| Crystal | System | Theory | Remark | Initial-state component of the O 1s binding energy shift with respect to the substrate line [eV] |
|---|---|---|---|---|
| bare hexagonal La2O3(0001) | O atom (bonded to C, and to 3 La of the surface) of intact adsorbed Mo(CO)6, coverage 0.83 per nm² | r2SCAN ΔSCF on r2SCAN+rVV10 geometries | its lab check passed, but had no case like this; the substrate's O line converged slowly; a bond of the surface opens | 1.79 |